Task: estimate the rev-vdW-DF2//r2SCAN+rVV10 result for the reaction SiMe2Cl2 → SiC2H6Cl* + Cl* (SiMe2Cl2 = dichlorodimethylsilane) on amorphous Si3N4 with 4.3 NH2 and 4.3 NH per nm² (1.16 nm² cell) (remark: not checked against measurements; its edge-sharing tetrahedra may be unusually reactive; one patch of a glass that a learned potential made; the slab has a lower form).
Answer: reaction energy before product desorption, relative to the separated reactants -0.79 eV

Q: What does optB88-vdW//rev-vdW-DF2 give for detachment of the CCH₂CH₂CHCHCH₂CH₂CH ring from Ir(cyclo[CCH₂CH₂CHCHCH₂CH₂CH])* on Ir(211), with both the ring and Ir remaining adsorbed (remark: this method puts whole depositions too far uphill)?
A: The reaction energy for separately adsorbed reactants and products is 0.42 eV.

Q: What does ωB97M-V//r2SCAN+rVV10 give for the reaction O-H* + HfCp2Me2 → O-Hf(C5H5)2Me* + CH4 (HfCp2Me2 = bis(cyclopentadienyl)dimethylhafnium) at a full inhibitor layer of butylphosphonic acid (bound by BuPO3H2 + OH* → PC4H10O3* + H2O; 3.4 per nm²), less one molecule per cell, on amorphous SiO2 with 4.1 OH per nm² (1.45 nm² cell) (remark: not checked against measurements; a spectator ligand has slipped on or left its metal; one patch of a glass that a learned potential made; the slab has a lower form)?
A: The reaction energy before product desorption, relative to the separated reactants is -1.02 eV and the ΔE_rxn (separated reactants → separated products) is -1.30 eV.

Task: estimate the RPBE//r2SCAN+rVV10 result for the reaction aniline → NHPh* + H* (by N-H scission) on bare rhodium(111) (0.99 nm² supercell) (remark: not checked against measurements; its electronic state is in doubt; r2SCAN+rVV10's magnetism here may be an artefact).
Answer: energy of the adsorbed products relative to the separated reactants, with surface annealing -0.26 eV

Task: estimate the optB88-vdW//r2SCAN+rVV10 result for the reaction O-H* + HfCp2Cl2 → O-Hf(C5H5)Cl2* + CpH (HfCp2Cl2 = dichlorobis(cyclopentadienyl)hafnium) on a-HfO₂ (6.7 OH/nm²) (1.19 nm² supercell) (remark: not checked against measurements; one patch of a glass that a learned potential made).
Answer: reaction energy before product desorption, relative to the separated reactants -1.89 eV, ΔE_rxn (separated reactants → separated products) -1.42 eV and by-product desorption energy 0.47 eV

Q: What does r2SCAN+rVV10//rev-vdW-DF2 give for the reaction NbCp(CO)3* → NbCp(CO)2* + CO* on Si-terminated NbSi2(10-12) (remark: this method puts whole depositions too far uphill; the surface itself rearranges)?
A: The reaction energy for separately adsorbed reactants and products is -0.75 eV.

Task: estimate the r2SCAN+rVV10//rev-vdW-DF2 result for the dissociation of adsorbed SiH₂I into adsorbed SiHI and H on Mo(110) (remark: not checked against measurements).
Answer: reaction energy for separately adsorbed reactants and products -0.51 eV

Q: What does rev-vdW-DF2 give for the reaction Ti(NH3)(Cp)* → Ti(NH2)(Cp)* + H* on N/Ti-terminated TiN(100) (remark: this method puts whole depositions too far uphill)?
A: The reaction energy for separately adsorbed reactants and products is -0.70 eV.

Task: estimate the optB88-vdW//rev-vdW-DF2 result for fluorine transfer from adsorbed CH₃F to the N-terminated ε-TaN(101̄1) surface to form adsorbed CH₃ (remark: not checked against measurements).
Answer: reaction energy for separately adsorbed reactants and products -3.02 eV

Task: estimate the RPBE//r2SCAN+rVV10 result for the etch step *Pt + *Cl → PtCl(g) (the Pt is an adatom, and takes Cl from the terrace) on Pt(111) with 0.9 Cl/nm² on the terrace (1.07 nm² surface cell) (remark: not checked against measurements; its electronic state is in doubt).
Answer: ΔE_rxn before desorption of the products -0.58 eV and reaction energy to the adsorbed product in its lowest form found -1.12 eV

Task: estimate the rev-vdW-DF2 result for the reaction PhEt* → cyclo[C(CH2CH2)CHCHCHCHCH]* + H* on Ru(10-15) (PhEt: ethylbenzene) (remark: not checked against measurements).
Answer: reaction energy for separately adsorbed reactants and products -0.35 eV

Q: What does optB88-vdW//rev-vdW-DF2 give for the dissociation of CH₃CH₂CH₂C* into CH₃CH₂CHC* and H* on Si-terminated hexagonal MoSi₂(101̄1) (remark: not checked against measurements)?
A: The reaction energy for separately adsorbed reactants and products is -0.13 eV.

Q: What does optB88-vdW//rev-vdW-DF2 give for the reaction Ta(CH3)3Cl2* → Ta(CH3)2Cl2* + CH3* on Si-terminated TaSi2(10-12) (remark: this method puts whole depositions too far uphill; the surface itself rearranges)?
A: The reaction energy for separately adsorbed reactants and products is -0.85 eV.

Q: What does RPBE//r2SCAN+rVV10 give for the etch step HCl(g) → Cl (on 1 Zn) + H (on 1 O) (HCl splitting its H-Cl bond, starting over Zn and O) on clean w-ZnO(101̄0) (1.34 nm² surface cell) (remark: not checked against measurements)?
A: The reaction energy ΔEr (product relative to isolated reactants) is -1.57 eV and the energy of the same dissociation (from the separated reactants to its lowest product found, which may be bonded otherwise than in the equation) is -1.62 eV.

Q: What does RPBE//rev-vdW-DF2 give for the dissociation of adsorbed WH₂ into adsorbed WH and H on W(110) (remark: this method puts whole depositions too far uphill)?
A: The reaction energy for separately adsorbed reactants and products is 0.25 eV.

Q: What does r2SCAN+rVV10//rev-vdW-DF2 give for the reaction Al(C2H5)(acac)* → Al(acac)* + C2H5* on Al-terminated θ-CuAl2(001) (acac: acetylacetonate) (remark: this method puts whole depositions too far uphill; the surface itself rearranges)?
A: The reaction energy for separately adsorbed reactants and products is 0.87 eV.

Task: estimate the rev-vdW-DF2 on r2SCAN+rVV10 geometries result for the reaction Si-H + H2S → Si-SH + H2 of one molecule with one Si-H bond in amorphous hydrogenated silicon nitride (SiN:H) with 20 atomic percent hydrogen (simulation cell Si₄₄N₆₂H₂₆) (for one reaction site picked to give a low-energy transition state, where H bonded to 1 Si is displaced from Si bonded to 1 H and 3 N, breaking a 1.47 Å bond) (remark: the same calculation in r2SCAN+rVV10 missed its lab check on reaction energies; the glass is a bond-switching model).
Answer: net reaction energy (zero at infinitely separated molecule and glass, byproduct evolved as free gas, exothermic negative) 0.06 eV

Q: What does optB88-vdW//rev-vdW-DF2 give for the reaction NiCp(NO)* → Ni(NO)* + (Cp)* on Ni-terminated δ-Ni2Si(100) (axes b < a < c) (remark: this method puts whole depositions too far uphill)?
A: The reaction energy for separately adsorbed reactants and products is 0.26 eV.

Task: estimate the r2SCAN+rVV10 result for the etch step *YF3 + HCl(g) → *YF3-Cl + H (on 1 O) (HCl splitting its H-Cl bond) on fluorinated bixbyite Y2O3(111), with 9.3 F per nm² (1.94 nm² cell) (remark: not checked against measurements; the surface has many forms, and lower ones may exist).
Answer: ΔE from the separated reactants to the product -1.61 eV

Task: estimate the r2SCAN+rVV10//rev-vdW-DF2 result for the reaction Ru(chd)(CO)2* → Ru(chd)(CO)* + CO* on Al-terminated RuAl(100) (chd: 1,3-cyclohexadiene) (remark: this method puts whole depositions too far uphill).
Answer: reaction energy for separately adsorbed reactants and products 0.51 eV

Task: estimate the r2SCAN+rVV10//rev-vdW-DF2 result for the reaction Si3H8* → SiH3SiHSiH3* + H* on Si-terminated C54-TiSi2(111) precovered with 10.3 Cl per nm² (1.36 nm² cell) (remark: not checked against measurements; the surface itself rearranges; the layer rearranges into a lower form than its reference; an adsorbed state may be short-lived; it may split as it lands; the layer rearranges into a higher form than its reference, and a lower one may exist; the layer has a lower arrangement that the search missed; may include a further rebuilding of the surface).
Answer: reaction energy for separately adsorbed reactants and products 0.23 eV

Q: What does HSE06-D3(BJ)//r2SCAN+rVV10 give for the reaction O-H* + Hf(NMe2)4 → O-Hf(NMe2)3* + HNMe2 (Hf(NMe2)4 = tetrakis(dimethylamido)hafnium) at a full inhibitor layer of acetic acid (bound by AcOH + OH* → C2H3O2* + H2O; 4.1 per nm²), less one molecule per cell, on amorphous MoO₃ with an OH density of 4.1 nm⁻², as a model of native Mo oxide (1.46 nm² supercell) (remark: not checked against measurements; a structure isn't fully relaxed; its electronic state is in doubt; one patch of a glass that a learned potential made; the reference layer relaxed to a lower form)?
A: The reaction energy before product desorption, relative to the separated reactants is -2.72 eV and the ΔE_rxn (separated reactants → separated products) is -1.93 eV.

Task: estimate the optB88-vdW//rev-vdW-DF2 result for the reaction AlF2I* → AlFI* + F* on Al-terminated Al3Ta(110) (remark: this method puts whole depositions too far uphill).
Answer: reaction energy for separately adsorbed reactants and products 0.79 eV

Task: estimate the rev-vdW-DF2 result for the reaction SiFN(CH3)2* → SiN(CH3)2* + F* on Si-terminated IrSi(011) (axes b < a < c) (remark: not checked against measurements).
Answer: reaction energy for separately adsorbed reactants and products 0.44 eV